Crystal & Space group & Case & experimental value & Method & Result \\
\hline
CuCdAlTe$_3$ & P222$_1$ & no spin & - & r²SCAN+rVV10 & density 5.52 g/cm³; cohesive energy 3.21 eV/atom \\
Cr$_5$Nb$_2$W$_2$O$_{18}$ & P4$_2$nm & - & - & r²SCAN+U & density 6.34 g/cm³; energy above competing phases 10 meV/atom \\
La$_2$GdO$_4$ & P6$_3$/mmc & - & - & r2SCAN meta-GGA & density 6.66 g/cm³; cohesive energy 6.79 eV/atom \\
CuSc$_2$TaN$_4$ & P2$_1$/m & - & - & r2SCAN meta-GGA & density 7.15 g/cm³; energy above competing phases 128 meV/atom; cohesive energy 6.27 eV/atom; states at Fermi level 0.03 per eV per atom \\
Bi$_{5}$Sn$_{3}$Tb & Pm & treated as non-magnetic & - & r²SCAN+rVV10 & density 8.56 g/cm³; states at Fermi level 0.162 per eV per atom \\
MgHf2O5 & Pnma & no spin & - & r2SCAN meta-GGA & density 7.66 g/cm³; cohesive energy 7.11 eV/atom \\
Zn$_3$Sc$_2$N$_4$ & R-3m & - & - & r2SCAN meta-GGA & density 5.54 g/cm³; energy above competing phases 0 meV/atom; cohesive energy 4.50 eV/atom \\
GeTeS & I4/mmm & - & GeTeS (β): density = 4.7 g/cm³ (phase obtained by shock compression) & r²SCAN+rVV10 & density 4.72 g/cm³; energy above competing phases 206 meV/atom; cohesive energy 3.23 eV/atom; states at Fermi level 0.28 per eV per atom \\
Pb4Zr3TiO12 & I4mm & - & - & r2SCAN meta-GGA & density 7.85 g/cm³; energy above competing phases 40 meV/atom; cohesive energy 6.01 eV/atom \\
PbScF7 & P-1 & - & - & r2SCAN meta-GGA & density 5.14 g/cm³; energy above competing phases 13 meV/atom; cohesive energy 4.47 eV/atom \\
ScSiO$_3$ & P2$_1$/c & - & - & r2SCAN meta-GGA & density 3.41 g/cm³; energy above competing phases 44 meV/atom; cohesive energy 6.72 eV/atom \\
Ga$_5$Ge$_2$Bi & P1 & - & - & r2SCAN meta-GGA & density 6.12 g/cm³; energy above competing phases 112 meV/atom; cohesive energy 2.92 eV/atom; states at Fermi level 0.04 per eV per atom \\
V$_3$Mn$_4$Ga & Im-3m & - & - & r2SCAN meta-GGA & density 6.81 g/cm³; energy above competing phases -5 meV/atom; cohesive energy 3.99 eV/atom; states at Fermi level 0.36 per eV per atom \\
VPd$_6$Ga & P4/mmm & - & - & r2SCAN meta-GGA & density 10.80 g/cm³; energy above competing phases 1 meV/atom; cohesive energy 4.41 eV/atom; states at Fermi level 0.60 per eV per atom \\
MgSnSe & R-3m & - & - & r²SCAN+rVV10 & density 4.13 g/cm³; energy above competing phases 256 meV/atom; cohesive energy 3.39 eV/atom; states at Fermi level 0.09 per eV per atom \\
SrCu$_4$O$_3$ & C2/m & - & - & r2SCAN meta-GGA & density 5.32 g/cm³; energy above competing phases 89 meV/atom; cohesive energy 4.31 eV/atom \\
BaWCu2 & Pmma & - & - & r2SCAN meta-GGA & density 8.28 g/cm³; energy above competing phases 102 meV/atom; cohesive energy 4.37 eV/atom; states at Fermi level 0.48 per eV per atom \\
Ti$_2$FeRh$_5$B$_2$ & P4/mbm & - & - & r2SCAN meta-GGA & density 9.11 g/cm³; energy above competing phases 63 meV/atom; cohesive energy 6.01 eV/atom; states at Fermi level 0.52 per eV per atom \\
SrSiF6 & R-3 & - & - & r2SCAN meta-GGA & density 3.48 g/cm³; energy above competing phases 31 meV/atom; cohesive energy 5.22 eV/atom \\
Mn$_3$CoAl$_{10}$ & P6$_3$/mmc & - & - & r2SCAN meta-GGA & density 4.09 g/cm³; energy above competing phases -7 meV/atom; cohesive energy 3.88 eV/atom; states at Fermi level 0.35 per eV per atom \\
Ni$_3$OsO$_6$ & R3 & - & - & r²SCAN+U & density 7.59 g/cm³; states at Fermi level 0.235 per eV per atom \\
Li$_4$O & P-3m1 & - & - & r2SCAN meta-GGA & density 1.08 g/cm³; energy above competing phases 13 meV/atom; cohesive energy 3.01 eV/atom; states at Fermi level 0.19 per eV per atom \\
LiMnC & P4/nmm & - & - & DFT (PBEsol) & density 4.05 g/cm³; energy above competing phases 37 meV/atom; states at Fermi level 0.45 per eV per atom \\
In$_8$C & Pmma & - & - & r2SCAN meta-GGA & density 6.96 g/cm³; cohesive energy 2.96 eV/atom; states at Fermi level 0.39 per eV per atom \\
CePtAl & Imm2 & - & - & r2SCAN meta-GGA & density 9.50 g/cm³; energy above competing phases 106 meV/atom; cohesive energy 5.42 eV/atom; states at Fermi level 1.38 per eV per atom \\
TiMo2S4 & C2/m & - & - & r2SCAN meta-GGA & density 5.18 g/cm³; energy above competing phases 56 meV/atom; cohesive energy 5.01 eV/atom; states at Fermi level 0.22 per eV per atom \\
MnZnSb & P21/m & - & MnZnSb (ZrSiSe type, P4/nmm): density = 7.11 g/cm³ (refined occupancies Mn 0.889, Zn 0.942, X-ray diffraction) & r²SCAN+rVV10 & density 7.24 g/cm³; cohesive energy 2.78 eV/atom; states at Fermi level 0.39 per eV per atom \\
RhNbF$_8$ & P-1 & - & - & r²SCAN+rVV10 & density 4.67 g/cm³; energy above competing phases 44 meV/atom; cohesive energy 4.67 eV/atom \\
Pt$_2$MnIn & I4/mmm & - & - & r2SCAN meta-GGA & density 14.42 g/cm³; energy above competing phases 58 meV/atom; cohesive energy 4.88 eV/atom; states at Fermi level 0.30 per eV per atom \\
Co$_2$NbMoS$_6$ & P6$_3$/mmc & - & - & r²SCAN+rVV10 & density 4.75 g/cm³; energy above competing phases 145 meV/atom; cohesive energy 4.88 eV/atom; states at Fermi level 0.14 per eV per atom \\
MnCuZnP2 & Pnma & - & - & r²SCAN+rVV10 & density 5.36 g/cm³; energy above competing phases 60 meV/atom; cohesive energy 3.57 eV/atom; states at Fermi level 0.20 per eV per atom \\
CoSi & Pnma & - & CoSi (P213): density = 6.58 g/cm³ & r2SCAN meta-GGA & density 6.29 g/cm³; energy above competing phases 53 meV/atom; cohesive energy 5.12 eV/atom \\